First-principles data

A surface O atom (bonded to Si, and to Al of the adsorbate; 0.3 Å below the adsorbate-free surface's top heavy atom) beside the adsorbed product of the step O-AlMe(OiPr)* + O3 → O-AlMe(OCMe2-OOOH)* (earlier: AlMe2(OiPr) monomer binds at O-H and loses Me as CH4) on α-cristobalite SiO2(101) with 4.9 Q³ silanols/nm² (coverage = 0.61/nm2) was studied in r²SCAN+rVV10 (remark: the product may have lower forms), where its d(O–Si) equals 1.59 Å and its oxygen–aluminum bond distance to the adsorbate equals 1.73 Å.